orthorhombic HfO₂ [Pca2₁], Sc_{Hf}-v_{O} pair, charge +2, spin 1/2, on the O site with 3 Hf at a mean 2.10 Å, about C1 symmetry, nucleus: O with 2 Hf at 2.06 to 2.18 Å and 1 Sc at 2.09 Å, 2.73 Å from the atom with the most spin by PBEsol on HSE06 geometries (remark: the electron may be partly the host's own) → Fermi contact hyperfine coupling a_iso of ¹⁷O -2.67 MHz, uniaxial hyperfine constant b of the oxygen-17 nucleus (A∥ = a + 2b) -5.87 MHz, ∫(ρ↑ − ρ↓) dV over the atom's Voronoi cell 0.036 electrons
monoclinic ZrO2 [P21/c], Tc on Zr's site, charge 0, spin 3/2, about C1 symmetry, nucleus: O with 1 Tc at 1.97 Å and 2 Zr at 2.09 to 2.11 Å, 1.97 Å from the atom with the most spin by DD-PBE0 on HSE06 geometries → Fermi contact hyperfine coupling a_iso of ¹⁷O -1.17 MHz, uniaxial hyperfine constant b of the oxygen-17 nucleus (A∥ = a + 2b) 2.92 MHz, oxygen-17 quadrupole coupling constant (QCC) -3.08 MHz, ∫(ρ↑ − ρ↓) dV over the atom's Voronoi cell 0.076 electrons
alpha-Al₂O₃, Rh_{Al}, charge +1, spin 1/2, about C1 symmetry, nucleus: O with 3 Al at 1.86 to 2.01 Å and 1 Rh at 1.94 Å, 1.94 Å from the atom with the most spin by PBEsol on HSE06 geometries → Fermi contact hyperfine coupling a_iso of ¹⁷O -4.73 MHz, uniaxial hyperfine constant b of the oxygen-17 nucleus (A∥ = a + 2b) -13.6 MHz, oxygen-17 quadrupole coupling constant (QCC) -4.37 MHz, ∫(ρ↑ − ρ↓) dV over the atom's Voronoi cell 0.080 electrons
HfZrO₄ [Pc], Al_{Zr}-N_{O} pair, polar orthorhombic phase, Hf and Zr in alternate (001) planes, charge +1, spin 1/2, on the O site with 1 Hf and 2 Zr at a mean 2.11 Å, about C1 symmetry, nucleus: O with 2 Hf at 2.03 to 2.13 Å and 1 Zr at 2.11 Å, 2.61 Å from the atom with the most spin by r2SCAN on HSE06 geometries (remark: in a test radical the isotropic part was over 25% off the all-electron value) → Fermi contact hyperfine coupling a_iso of ¹⁷O -10.0 MHz, uniaxial hyperfine constant b of the oxygen-17 nucleus (A∥ = a + 2b) -5.43 MHz